Simulation summary

At the HSE06-D3(BJ) on r2SCAN+rVV10 geometries level, one H atom on free-standing monolayer h-BN with a four-atom hole (one B and its three neighbours) (at its landing site) (remark: bonds of the sheet break open) shows a net spin moment of 1 μB and a computed gap between the filled and empty levels at Γ (in a periodic sheet of 68 atoms) of 2.70 eV. According to HSE06, Mg on Ga's site with added H near the interface of Si3N4 on the polar faces of GaN (Si₃N₄/GaN interface 1, gallium-polar (0001) orientation of the GaN, 0.9 Å into the GaN) (remark: one site in one model; its depth differs with its charge) has a net spin moment (charge state 0) of 0.00 μB. According to HSE06, C on O's site with added H near the interface of amorphous SiO2 on amorphous InGaZnO4 (model 2) (1.9 Å into the amorphous InGaZnO4 from interface 1) (remark: one site in one model) has a net spin moment (charge state +2) of 1 μB and a largest Hirshfeld spin of one atom, on C (charge state +2) of 0.39 μB. According to HSE06, a near-interface V_O–H defect in the a-SiO₂/β-Ga₂O₃(-201) stack (depth 1.0 Å in β-Ga₂O₃ (from interface 1)) (remark: one site in one model) has a net spin moment (charge state +1) of 0.00 μB, a length of the H atom's shortest bond, to Si (charge state +1) of 1.494 Å and an intrinsic atomic orbital (IAO) charge of the H atom (charge state +1) of -0.23 e. At the HSE06 level, a Ga vacancy with added 3 H near the interface of Al2O3 on As-terminated In0.5Ga0.5As(001) (5.4 Å into the In₀.₅Ga₀.₅As from its upper (001) interface with Al₂O₃, arsenic-terminated (interface 1)) (remark: one site in one model) shows a net spin moment (charge state 0) of 0.00 μB. According to HSE06, a V_O–H complex near the Al₂O₃/GaN(0001) interface (1.1 Å inside the a-Al₂O₃ layer, measured from interface 2 with the N-face (000-1) of GaN) (remark: one site in one model; the passivant doesn't stay bonded at the defect; the defect moves or rebonds away from this site; its depth differs with its charge) has a net spin moment (charge state +3) of 0.00 μB, a length of the H atom's shortest bond, to O (charge state +3) of 0.990 Å and an intrinsic atomic orbital (IAO) charge of the H atom (charge state +3) of 0.40 e. According to HSE06, near-interfacial V_O in an amorphous La₂O₃/HfO₂ bilayer, both layers amorphous (at a depth of 1.2 Å in amorphous La₂O₃ from interface 1, with 1 Hf and 3 La nearest neighbors) (remark: one site in one model) has a net spin moment (charge state -1) of 1 μB, a shortest distance across the vacancy, La-La (charge state -1) of 3.41 Å and a largest Hirshfeld spin of one atom, on Hf (charge state -1) of 0.18 μB. At the HSE06 level, In_Al near the a-Al₂O₃/a-In₃GaZn₂O₈ interface (distance to interface 1 = 0.4 Å, in a-In₃GaZn₂O₈, O coordination number 5) (remark: one site in one model) shows a net spin moment (charge state 0) of 0.00 μB, a length of the In atom's shortest bond, to O (charge state 0) of 2.019 Å and an intrinsic atomic orbital (IAO) charge of the In atom (charge state 0) of 1.23 e. According to HSE06, Sn on In's site near the interface of amorphous HfO2 on amorphous In3GaZn2O8 (6.3 Å into the amorphous In3GaZn2O8 from interface 2, at a site bonded to 5 O) (remark: one site in one model) has a net spin moment (charge state +1) of 0.00 μB, a length of the Sn atom's shortest bond, to O (charge state +1) of 2.017 Å and an intrinsic atomic orbital (IAO) charge of the Sn atom (charge state +1) of 1.74 e. At the HSE06 level, a Si vacancy near the interface between SiO₂ and relaxed Si₀.₂₅Ge₀.₇₅(001) (z = 8.0 Å into Si₀.₂₅Ge₀.₇₅, with z = 0 at interface 1, site surrounded by 3 Ge and 1 Si nearest neighbours) (remark: one site in one model) shows a net spin moment (charge state -4) of 0.00 μB and a shortest distance across the vacancy, Ge-Ge (charge state -4) of 3.04 Å. According to HSE06, the N_2O≡Si• dangling bond with added Br, near the Si₄O₅N₂/Si(001) interface (1.9 Å into the a-Si₄O₅N₂ from interface 1) (remark: one site in one model) has a net spin moment (charge state 0) of 0.00 μB, a length of the Br atom's shortest bond, to Si (charge state 0) of 2.209 Å and an intrinsic atomic orbital (IAO) charge of the Br atom (charge state 0) of -0.21 e. At the HSE06 level, a Si vacancy near the interface of SiO2 on Si0.75Ge0.25(110) strained to Si (8.7 Å into the Si0.75Ge0.25 from interface 1, at a site bonded to 3 Ge + 1 Si) (remark: one site in one model) shows a net spin moment (charge state -2) of 0.00 μB and a shortest distance across the vacancy, Si-Ge (charge state -2) of 2.98 Å.